DFT results

- Ir2Nd2O7 in No. 148: DFT (r2SCAN) shear modulus 53 GPa, Young's modulus 143 GPa
- Y23Ir20 in P-3m1: DFT (LDA) shear modulus 52 GPa, Young's modulus 137 GPa
- W6VFeSe16 in No. 38: DFT (r2SCAN) shear modulus 23 GPa, Young's modulus 57 GPa
- Ga2Li5C12 in No. 164: r2SCAN+rVV10 shear modulus 83 GPa, Young's modulus 200 GPa
- Al2Ca3As4 in No. 58: r2SCAN+rVV10 shear modulus 36 GPa, Young's modulus 88 GPa
- AlLu3O6 in No. 36: DFT (r2SCAN) shear modulus 77 GPa, Young's modulus 200 GPa
- Ga2Ni7O10 in No. 1: r2SCAN+U shear modulus 102 GPa, Young's modulus 260 GPa
- TaYb2N3 in No. 15: DFT (r2SCAN) shear modulus 52 GPa, Young's modulus 134 GPa
- TaNb2Re3 in Cmmm: DFT (r2SCAN) shear modulus 148 GPa, Young's modulus 378 GPa
- Al3Au7Ag2O6 in No. 12: DFT (r2SCAN) shear modulus 46 GPa, Young's modulus 127 GPa
- Al2Zr in No. 191: DFT (r2SCAN) shear modulus 78 GPa, Young's modulus 190 GPa
- Cd2Sr3As2S2 in No. 166: r2SCAN+rVV10 shear modulus 34 GPa, Young's modulus 84 GPa
- KCa4P2I3 in R-3m: DFT (r2SCAN) shear modulus 20 GPa, Young's modulus 49 GPa
- In2MgTe4 in No. 82: DFT (PBEsol) shear modulus 13 GPa, Young's modulus 34 GPa
- ZrCaCs2Te4 in No. 10: DFT (r2SCAN) shear modulus 16 GPa, Young's modulus 41 GPa
- Ta3O2 in No. 39: r2SCAN+rVV10 shear modulus 100 GPa, Young's modulus 258 GPa
- NiSm4Li in No. 216: DFT (r2SCAN) shear modulus 14 GPa, Young's modulus 37 GPa
- VAl3O6 in No. 1: r2SCAN+U shear modulus 142 GPa, Young's modulus 357 GPa
- Ni4Pt5 in C2/m: DFT (r2SCAN) shear modulus 80 GPa, Young's modulus 216 GPa
- K3Nb3O6(BO3)2 in Pmc21: DFT (r2SCAN) shear modulus 49 GPa, Young's modulus 130 GPa
- rock-salt MgS in No. 225: DFT (r2SCAN) shear modulus 58 GPa, Young's modulus 139 GPa
- IrNi3Se8 in No. 148: DFT (r2SCAN) shear modulus 58 GPa, Young's modulus 144 GPa
- MgCu2SiTe4 in No. 82: r2SCAN+rVV10 shear modulus 22 GPa, Young's modulus 58 GPa
- CsTaO3 in P21/c: r2SCAN+rVV10 shear modulus 19 GPa, Young's modulus 50 GPa